formula  symmetry  system  functional  result
LaSeS  P2$_{1}$/c, no. 14  -  DFT (r2SCAN)  enthalpy of formation -2.10 eV/atom
GdHg$_{3}$  P6$_{3}$/mmc, no. 194  -  DFT (r2SCAN)  largest atom-resolved magnetic moment 7.18 μB; μ_0M_s 0.00 T; absolute spin polarisation at the Fermi level 0.00 %; energy gain of the FM state over the most stable alternative spin configuration -12 meV per magnetic atom
ThCu2  P6/mmm  -  r2SCAN+rVV10  calculated bandgap energy 0.00 eV
Rb$_{2}$SrZn$_{2}$O$_{4}$  C2/m, no. 12  -  DFT (r2SCAN)  average volume per atom 17.9 Å^3/atom
CTAS (calcium tantalum aluminum silicate)  -  -  DFT (r2SCAN)  average volume per atom 11.9 Å^3/atom
Pd7Ge  Fm-3m  (110) surface  DFT (r2SCAN)  WF 4.71 eV
NpFe$_{4}$Al$_{8}$(110) surface  I4/mmm, no. 139  -  RPBE  E$_{ads}$(H) from RPBE -0.06 eV; E$_{ads}$ of OH (RPBE) -0.73 eV; DFT-RPBE adsorption energy of atomic hydrogen minus that of OH 0.67 eV
RbNbO3  C2/m  -  hybrid DFT (HSE06)  calculated direct band gap 4.51 eV; calculated band gap with SOC 4.45 eV
Tb$_{2}$Ni$_{2}$In(010) surface  Cmmm, no. 65  nonmagnetic calculation  DFT (r2SCAN)  WF 4.29 eV
NaCa$_{2}$Si$_{3}$O$_{8}$(OH)  P$\bar{1}$, no. 2  -  r2SCAN, under hydrostatic pressure  B (hydrostatic compression) 91 GPa
Fe5SiB2  I4/mcm  -  DFT (r2SCAN)  G 126 GPa; Young's modulus of elasticity 314 GPa
TlBiS$_{2}$ (thallium bismuth disulfide)  P$\bar{1}$, no. 2  nonmagnetic calculation  DFT (r2SCAN)  ρ$_{calc}$ 6.93 g/cm^3; cohesive energy (E$_{coh}$) 3.00 eV/atom
MgCrO4  C2/m  -  hybrid DFT (HSE06)  calculated bandgap energy 3.77 eV
Sr$_{2}$La$_{2}$O$_{5}$  Cmce, no. 64  -  r2SCAN+U ΔSCF, scaled to measurement  est. first 4f-to-5d transition energy of Ce(III) in absorption 2.55 eV
Y$_{5}$HfN$_{6}$  C2/m, no. 12  -  r2SCAN+rVV10  bulk elastic modulus 190 GPa
Cu$_{2}$CdSiTeSe$_{3}$(010) surface  Cm, no. 8  -  DFT (r2SCAN)  surface energy per unit area 0.49 J m-2